First-principles data

Q: What does r2SCAN meta-GGA give for B migration by the interstitial mechanism in wurtzite BeO (P63mc) (path: the lowest for long-range travel, charge +3) (remark: depends on the cell's size; not checked against measurements)?
A: The ΔP_min, lowest principal value of the transition-state elastic dipole tensor less the orientational average of the ground-state one (P > 0 for expansion) is 6.9 eV, the ΔP_2 (ΔP_1 ≤ ΔP_2 ≤ ΔP_3), principal values of the saddle-point elastic dipole minus the orientation-averaged ground-state dipole, positive = expansive is 10.8 eV and the highest principal value of the activation elastic dipole tensor (saddle point minus orientation-averaged ground state, positive for expansion) is 13.3 eV.

Q: What does DFT (PBEsol) give for Be interstitial migration in rutile tin(IV) oxide (P4₂/mnm, No. 136) (path: the lowest for long-range travel along one line, charge +2) (remark: not checked against measurements)?
A: The ΔP_min, lowest principal value of the transition-state elastic dipole tensor less the orientational average of the ground-state one (P > 0 for expansion) is -2.7 eV, the ΔP_2 (ΔP_1 ≤ ΔP_2 ≤ ΔP_3), principal values of the saddle-point elastic dipole minus the orientation-averaged ground-state dipole, positive = expansive is -0.3 eV and the highest principal value of the activation elastic dipole tensor (saddle point minus orientation-averaged ground state, positive for expansion) is 2.5 eV.

Q: What does DFT (PBEsol) give for Ca migration by the interstitial mechanism in Cu2O (Pn-3m) (path: the lowest for long-range travel, charge +2) (remark: a rival form or path lies close; not checked against measurements)?
A: The ΔP_min, lowest principal value of the transition-state elastic dipole tensor less the orientational average of the ground-state one (P > 0 for expansion) is -11.2 eV, the ΔP_2 (ΔP_1 ≤ ΔP_2 ≤ ΔP_3), principal values of the saddle-point elastic dipole minus the orientation-averaged ground-state dipole, positive = expansive is -10.4 eV and the highest principal value of the activation elastic dipole tensor (saddle point minus orientation-averaged ground state, positive for expansion) is -3.5 eV.

Q: What does DFT (PBEsol) give for C interstitial migration in cubic scandium sesquioxide (path: the lowest for long-range travel, charge -2) (remark: a rival form or path lies close; not checked against measurements)?
A: The ΔP_min, lowest principal value of the transition-state elastic dipole tensor less the orientational average of the ground-state one (P > 0 for expansion) is -12.7 eV, the ΔP_2 (ΔP_1 ≤ ΔP_2 ≤ ΔP_3), principal values of the saddle-point elastic dipole minus the orientation-averaged ground-state dipole, positive = expansive is -2.3 eV and the highest principal value of the activation elastic dipole tensor (saddle point minus orientation-averaged ground state, positive for expansion) is 8.0 eV.

Q: What does r2SCAN meta-GGA give for vacancy-mediated S diffusion on the O sublattice in θ-aluminum(III) oxide (C2/m, No. 12) (path: the lowest for long-range travel along one line, charge 0) (remark: not checked against measurements)?
A: The ΔP_min, lowest principal value of the transition-state elastic dipole tensor less the orientational average of the ground-state one (P > 0 for expansion) is 0.0 eV, the ΔP_2 (ΔP_1 ≤ ΔP_2 ≤ ΔP_3), principal values of the saddle-point elastic dipole minus the orientation-averaged ground-state dipole, positive = expansive is 5.9 eV and the highest principal value of the activation elastic dipole tensor (saddle point minus orientation-averaged ground state, positive for expansion) is 15.2 eV.

Task: estimate the HSE06 hybrid DFT result for Sn migration by the interstitial mechanism in MgO (Fm-3m) (path: the lowest for long-range travel, charge +4) (remark: not checked against measurements).
Answer: ΔP_min, lowest principal value of the transition-state elastic dipole tensor less the orientational average of the ground-state one (P > 0 for expansion) -13.3 eV, ΔP_2 (ΔP_1 ≤ ΔP_2 ≤ ΔP_3), principal values of the saddle-point elastic dipole minus the orientation-averaged ground-state dipole, positive = expansive 17.0 eV and highest principal value of the activation elastic dipole tensor (saddle point minus orientation-averaged ground state, positive for expansion) 25.8 eV

Task: estimate the DFT (PBEsol) result for Ta interstitial migration in InP (indium monophosphide) (path: the lowest for long-range travel, charge +4) (remark: the same calculation in r2SCAN missed its lab check).
Answer: ΔP_min, lowest principal value of the transition-state elastic dipole tensor less the orientational average of the ground-state one (P > 0 for expansion) 0.5 eV, ΔP_2 (ΔP_1 ≤ ΔP_2 ≤ ΔP_3), principal values of the saddle-point elastic dipole minus the orientation-averaged ground-state dipole, positive = expansive 3.2 eV and highest principal value of the activation elastic dipole tensor (saddle point minus orientation-averaged ground state, positive for expansion) 3.2 eV

Task: estimate the r2SCAN meta-GGA result for In interstitial migration in cubic yttrium sesquioxide (Ia3̄, No. 206) (path: the lowest for long-range travel, charge +3) (remark: not checked against measurements).
Answer: ΔP_min, lowest principal value of the transition-state elastic dipole tensor less the orientational average of the ground-state one (P > 0 for expansion) -5.8 eV, ΔP_2 (ΔP_1 ≤ ΔP_2 ≤ ΔP_3), principal values of the saddle-point elastic dipole minus the orientation-averaged ground-state dipole, positive = expansive 4.7 eV and highest principal value of the activation elastic dipole tensor (saddle point minus orientation-averaged ground state, positive for expansion) 18.2 eV